Simulation summary

Calculations on intermetallic TiNb$_2$Sn [#131] with r2SCAN meta-GGA yield a hyperbolic bandwidth of 0.00 eV and a mean imaginary dielectric constant ε₂ due to interband transitions at wavelengths of 800 to 2500 nm of 43.
Calculations on U2OsC2 [I4/mmm] with r2SCAN meta-GGA yield an E$_F$-referenced center of mass of the occupied C 2p partial DOS of -2.91 eV.